Calculated properties

Task: estimate the MACE-MPA-0 (machine-learned potential) result for vanadium(IV) oxide [#139] (under biaxial strain of +1% in the (100) plane).
Answer: ΔE vs. the undeformed cell 0.881 meV per atom and average in-plane normal stress (+ tensile, − compressive) 0.590 GPa

Task: estimate the r2SCAN result for ReMoS$_2$Se$_2$ [#187].
Answer: calculated E$_g$ 0.00 eV